Calculated properties

Task: estimate the r2SCAN+rVV10 result for a short-circuited Mo(110)/wurtzite Al₀.₆₇Sc₀.₃₃N(0001)/Mo(110) capacitor (8 cation planes thick, ordered alloy with zigzag chains of the rarer cation, bcc Mo strained to fit the film, abrupt single-domain model, polarized from bottom to top, with one N vacancy in the layer of cation plane 5 from the bottom, one per 83 Å², neutral cell, planes counted from the interface that the polarization points away from) (remark: not checked against measurements).
Answer: local density of states at the Fermi energy in cation plane 1 0.045 per eV per cation, local density of states at the Fermi energy in cation plane 2 0.0064 per eV per cation, local density of states at the Fermi energy in cation plane 3 0.00097 per eV per cation, local density of states at the Fermi energy in cation plane 4 0.00029 per eV per cation, local density of states at the Fermi energy in cation plane 5 0.00036 per eV per cation and local density of states at the Fermi energy in cation plane 6 0.0014 per eV per cation

Q: What does PBEsol on rescaled r2SCAN geometries give for an isolated 1.13 nm thick (10-11) slab of NbSi₂ (niobium disilicide) in P6₂22 ([11-2-3] transport at 300 K, 29-atomic-layer slab with two Si-terminated surfaces, each cleaved 0.67 Å above the underlying Si layer) (remark: not checked against measurements; partly reconstructed from the ideal cut)?
A: The width-normalized ballistic conductance is 3.67 G₀/nm, the specific ballistic conductance Gb/A is 0.252 ×10¹⁵ S/m², the ballistic conductance per unit area relative to bulk is 0.668 and the bulk-normalized conductivity (CRTA, same τ as bulk) is 0.322.